Task: estimate the r2SCAN result for Zr(Hf) in HfFe2 (space group Fd-3m, no. 227) (1 out of 8).
Answer: density of states within about 0.4 eV of the Fermi level 0.475 states/eV per atom, spin polarisation near the Fermi level -0.05 %, net spin moment of the cell 29.35 μB and largest spin moment on one atom 2.470 μB

Task: estimate the PBE result for a (110) slab of CoCuAl (space group F-43m, no. 216) (7.7 Å slab) (remark: doubtful: it includes the strain energy of another functional's geometry).
Answer: surface energy 0.51 J/m2

Task: estimate the PBEsol result for V(O) (q = 0) (site 3 of 4) in mullite-type Bi2Al4O9 (30-site supercell).
Answer: mean outward shift of the defect site's first shell of neighbours -0.054 Å and largest shift of a host atom 0.413 Å

Q: What does LDA give for stage-2 LiC12?
A: The formation energy is -0.03 eV/atom.

Task: estimate the PET-OMat-S (machine-learned potential) result for Cu(Si) in HfCoNiSi2 (space group I-4m2, no. 119) (1 out of 10).
Answer: substitution energy 1.77 eV

Task: estimate the LDA result for V(Al) (q = 0) in Ga2AlN3 (space group P3m1, no. 156) (24-atom cell, μi = μi(pure element)) (remark: doubtful: it includes the strain energy of another functional's geometry).
Answer: formation energy 9.55 eV

Task: estimate the MS2 result for Co3Ag3Cu3InPd2 (space group P3m1, no. 156) (remark: doubtful: it includes the strain energy of another functional's geometry).
Answer: energy of mixing from CoAgCuIn and CoAgCuPd in the P3m1 structure -44.28 meV/atom

Task: estimate the r2SCAN result for V(Ge) (q = 0) (site 5 of 5) in Sn3Ge5Si4 (space group P3m1, no. 156) (36-atom cell, μi = μi(pure element)).
Answer: formation energy 1.05 eV

Task: estimate the PBEsol result for Cd4HgSSe4 (space group R3m).
Answer: volume 27.7 Å³/atom

Q: What does PET-OMat-S (machine-learned potential) give for InGaAl8P10 (space group Pm, no. 6)?
A: The volume is 21.4 Å³/atom.

Task: estimate the r2SCAN+D3(BJ) result for an atomically thin sheet of AuBr (space group P4_2/ncm, no. 138) (layer count 4).
Answer: electron affinity 3.59 eV

Task: estimate the PBEsol result for Cs2LiVS4 (space group Fddd, no. 70).
Answer: formation energy -1.23 eV/atom

Q: What does LDA give for a (010) slab of orthorhombic NiGe (space group Pnma, no. 62) (3.4 Å slab)?
A: The surface energy is 1.62 J/m2.

Task: estimate the r2SCAN result for Ta(Ti) (q = 0) (site 2 of 2) in Ti2TaRuAl8 (space group Amm2, no. 38) (36-site supercell).
Answer: density of states within about 0.4 eV of the Fermi level 0.458 states/eV per atom

Q: What does PBEsol give for Pb(Al) (next to 3 As and 1 P) in GaAl2P2As (space group P3m1, no. 156) (1 out of 8) (remark: doubtful)?
A: The net spin moment of the cell is 0.268 μB and the largest spin moment on one atom is 0.028 μB.

Q: What does SevenNet-0 (machine-learned potential) give for Janus PtSSe (space group P3m1) (remark: doubtful: it includes the strain energy of another functional's geometry)?
A: The formation energy is -0.31 eV/atom.